{"compound": "amorphous Si53Al35Y12 oxide", "method": "DFT-r2SCAN", "remark": "a learned potential made the glass", "εs": 6.71}
{"compound": "S-Sb glass (43 at.% Sb, balance S)", "method": "DFT-r2SCAN", "remark": "a learned potential made the glass", "εs": 19.8}
{"compound": "In-Mg-Sn-W-O glass (cation ratio In:Mg:Sn:W = 30:30:24:16)", "method": "DFT-r2SCAN", "remark": "a learned potential made the glass", "εs": 14.8}
{"compound": "Si0.585N0.415:H glass (35 at.% H, 2.098 g/cc)", "method": "DFT-r2SCAN", "remark": "a learned potential made the glass", "εs": 6.99}
{"compound": "Hf-Zr-La-Ti-O glass (cation ratio Hf:Zr:La:Ti = 31:29:21:19)", "method": "DFT-r2SCAN", "remark": "a learned potential made the glass", "εs": 23.5}
{"compound": "amorphous Hf48Al25La16Ti11 oxide", "method": "DFT-r2SCAN", "remark": "a learned potential made the glass", "εs": 17.2}
{"compound": "amorphous Al79Zr21 oxide", "method": "DFT-r2SCAN", "remark": "a learned potential made the glass", "εs": 12.6}
{"compound": "Si-Ca-O glass (cation ratio Si:Ca = 51:49)", "method": "DFT-r2SCAN", "remark": "a learned potential made the glass", "εs": 8.44}
{"compound": "Se-Te-Ge-Ag glass (29 at.% Te, 22 at.% Ge and 6 at.% Ag, balance Se)", "method": "DFT-r2SCAN", "remark": "a learned potential made the glass", "εs": 15.9}
{"compound": "Zr-La-O glass (cation ratio Zr:La = 76:24)", "method": "DFT-r2SCAN", "remark": "a learned potential made the glass", "εs": 22.5}
{"compound": "Y-Si-O glass (cation ratio Y:Si = 51:49)", "method": "DFT-r2SCAN", "remark": "a learned potential made the glass", "εs": 11.5}
{"compound": "Al-Hf-O glass (cation ratio Al:Hf = 61:39)", "method": "DFT-r2SCAN", "remark": "a learned potential made the glass", "εs": 12.7}
{"compound": "Al33Si10.4O28.8N27.7 glass", "method": "DFT-r2SCAN", "remark": "a learned potential made the glass", "εs": 9.46}
{"compound": "Al-Si-Ti-O glass (cation ratio Al:Si:Ti = 66:21:13)", "method": "DFT-r2SCAN", "remark": "a learned potential made the glass", "εs": 8.63}
{"compound": "Ge-Ti-Nb-Al-O glass (cation ratio Ge:Ti:Nb:Al = 41:27:26:6)", "method": "DFT-r2SCAN", "remark": "a learned potential made the glass", "εs": 12.0}
{"compound": "Si0.727B0.273:H glass (45 at.% H, 2.130 g/cc)", "method": "DFT-r2SCAN", "remark": "a learned potential made the glass", "εs": 13.4}